{"compound": "HfZr5N6 (hafnium zirconium nitride)", "space_group": "C2/m", "system": "(131) slab", "method": "the study of adsorption in HSE06 (starting from r²SCAN's structures)", "HSE06 ΔE_ads(O) [eV]": -0.934}
{"compound": "Hf3AlC2 MAX phase", "space_group": "P63/mmc", "system": "face: (1 0 0), rich: C", "method": "r²SCAN", "surface formation energy of the most stable termination of the (100) facet at the upper limit of the carbon chemical potential [J m⁻²]": 2.03, "(100) work function (most stable termination, C-rich limit) [eV]": 3.90}
{"compound": "Y3AlO6 (yttrium aluminum oxide)", "space_group": "Cmc21", "system": "Au interstitial", "method": "r²SCAN, against HSE06's band edges", "donor level below the CBM [eV]": 2.46, "acceptor transition level relative to the valence band maximum [eV]": 3.61, "deepest defect level measured from the nearest band edge [eV]": 2.46}
{"compound": "Sn7Mg8GeAs16", "space_group": "I-4", "method": "HSEsol", "D_calc [g/cm^3]": 4.47, "E_compound − E_competing phases [meV/atom]": 4}
{"compound": "Sr3Ge2O7", "space_group": "P21/c", "method": "r²SCAN+rVV10", "self-trapping energy for holes [eV]": 0.80, "depth of the in-gap state of the self-trapped hole [eV]": 2.05}
{"compound": "Y15ZrSi16", "space_group": "Cmm2", "method": "r²SCAN", "calculated E_gap [eV]": 0.00}
{"compound": "NiAs-type CoAs", "method": "r²SCAN", "D_calc [g/cm^3]": 8.21, "E_compound − E_competing phases [meV/atom]": 43, "energy of cohesion [eV atom⁻¹]": 3.96, "N(EF) [per eV per atom]": 0.49, "measured": "CoAs (Pnma): density 8.22 g/cm³ (300 K)"}
{"compound": "LuSeBr", "space_group": "Pmmn", "system": "(001) slab", "method": "r²SCAN+rVV10", "CBM depth below vacuum (semi-local functional) [eV]": 3.99, "semilocal ionization energy [eV]": 6.55}
{"compound": "intermetallic MgAu", "space_group": "Pm-3m", "system": "spin polarisation off", "method": "r²SCAN", "D_calc [g/cm^3]": 10.26, "energy of cohesion [eV atom⁻¹]": 3.15, "N(EF) [per eV per atom]": 0.271}
{"compound": "Na7Al2Sb5", "space_group": "P21/m", "method": "G0W0@r²SCAN (with r²SCAN's spin-orbit coupling added)", "calculated direct bandgap Eg,dir (G0W0 with SOC) [eV]": 1.22, "calculated offset of the smallest direct gap above the band gap in G0W0 with SOC [eV]": 0.16}
{"compound": "Y4HfN4 (yttrium hafnium nitride)", "space_group": "I4/m", "method": "r²SCAN", "incompressibility [GPa]": 143}
{"compound": "Sr2RhO3", "space_group": "Immm", "method": "HSE", "calculated E_gap [eV]": 1.41}
{"compound": "AgCdAlTe3 (silver cadmium aluminum telluride)", "space_group": "C2221", "method": "a search for surface states (r²SCAN+rVV10)", "remark": "may differ on a face or cut of like energy", "calculated part of the energy gap Eg taken up by surface states [eV]": 0.00, "calculated energy by which filled surface states extend into the bandgap [eV]": 0.00, "calculated extension of empty surface states into the gap from the conduction band edge [eV]": 0.00}
{"compound": "LaAgC2O6", "space_group": "C2/c", "method": "HSE", "calculated E_gap [eV]": 4.98}
{"compound": "CaSiF6", "space_group": "R-3", "method": "HSE", "volume [Å³ per atom]": 15.2}
{"compound": "Ca3CuNi4S8O32", "space_group": "P-1", "method": "r²SCAN+U", "remark": "the magnetic order is undecided", "largest local moment [Bohr magnetons]": 1.73, "magnetization [T]": 0.00, "lowest energy among non-FM spin configurations, referenced to FM [meV per magnetic atom]": -8}
{"compound": "CaSi7P10", "space_group": "P1", "method": "r²SCAN", "volume [Å³ per atom]": 20.2}
{"compound": "Sn3WO6 (tin tungsten oxide)", "space_group": "C2/c", "system": "Br interstitial", "method": "the study of a defect (r²SCAN+rVV10, against HSE06's band edges)", "defect formation energy for a midgap Fermi level, minimized over the allowed atomic chemical potentials [eV]": 1.98, "interstitial E_f at EF = Eg/2 (elemental chemical potential) [eV]": 0.74}
{"compound": "ScZr5N6 (scandium zirconium nitride)", "space_group": "C2/m", "system": "Cd in dilute solid solution", "method": "r²SCAN", "ΔH_sol(Cd on Zr site) [eV]": 1.71, "E_sol(Cd_Zr) at the solubility limit [eV]": 1.71, "misfit volume of substitutional cadmium on the zirconium sublattice [Å^3]": 2.5}
{"compound": "ScGa7N8 (scandium gallium nitride)", "space_group": "Cm", "method": "r²SCAN+rVV10", "net magnetization [Bohr magnetons per atom]": 0.00}
{"compound": "wurtzite-stannite CdCu2GeS4", "space_group": "Pmn21", "method": "HSE", "calculated direct band gap [eV]": 1.68, "measured": "band gap 2.0 eV (wurtz-stannite, 300 K, average or recommended value)"}
{"compound": "Rb2PdSe2", "space_group": "Immm", "method": "r²SCAN+rVV10", "incompressibility [GPa]": 33}
{"compound": "K2AgBiCl6 (potassium silver bismuth chloride)", "space_group": "Fm-3m", "system": "(100) slab", "method": "r²SCAN+rVV10", "remark": "perhaps lowered by a distortion", "surface energy per unit area [J m⁻²]": 0.23}
{"compound": "BaSi2 (barium silicide)", "space_group": "I41/amd", "system": "(112) slab", "method": "r²SCAN", "surface energy per unit area [J m⁻²]": 0.47}
{"compound": "intermetallic GdCoGa2", "space_group": "Cmcm", "method": "r²SCAN", "modulus of elasticity in shear [GPa]": 41, "E [GPa]": 107}
{"compound": "Sc2Ir5AlB2 (scandium iridium aluminum boride)", "space_group": "P4/mbm", "system": "(100) slab", "method": "r²SCAN", "surface energy per unit area [J m⁻²]": 2.69}
{"compound": "ScHf4N6", "space_group": "Cmcm", "method": "r²SCAN", "formation energy per atom [eV atom⁻¹]": -1.94}
{"compound": "CrCl2F", "space_group": "Immm", "method": "r²SCAN+U+rVV10", "volume [Å³ per atom]": 18.8}
{"compound": "PdV47N24 (palladium vanadium nitride)", "space_group": "Cm", "method": "r²SCAN", "volume [Å³ per atom]": 10.4}
{"compound": "KCuTe (potassium copper telluride)", "space_group": "P63/mmc", "system": "(11-24) slab", "method": "r²SCAN", "remark": "on (11−24), next to Cu", "r2SCAN CH4* dissociation barrier [eV]": 1.69, "r2SCAN E_act for surface dissociation of CH4 (gas-phase initial state) [eV]": 1.525, "final-state energy for CH4 dissociation onto adjacent sites (r2SCAN) [eV]": 1.52, "ETS for CH4 dissociation in r2SCAN [eV]": 1.52}
{"compound": "AlB2-type TaB2", "space_group": "P6/mmm", "system": "(10-11) slab", "method": "the study of adsorption in BEEF-vdW (on RPBE's structures)", "BEEF-vdW ensemble spread of the O* binding energy [eV]": 0.17}
{"compound": "Pd8Se", "space_group": "I4/mmm", "system": "(301) surface", "method": "r²SCAN", "work function Φ [eV]": 5.00}